{"formula": "undercoordinated Si atom with three O neighbours near the interface in model 2 of SiO2 on Si(001)", "case": "2.6 Å into the amorphous SiO2 from interface 1, total charge 0, reaction: Si• + NH3 → Si-NH2 + H", "xc": "HSE06", "remark": "one path at one site in one model; the bonds that change differ from those named; the released atom ends up bonded, not free; only one step of a longer route, starting from an intermediate; not checked against measurements", "saddle-point energy relative to the neutral dangling bond and NH3 at infinite separation [eV]": 0.25, "relative energy of the final state (zero: separated neutral dangling bond and NH3 gas molecule) [eV]": -0.66}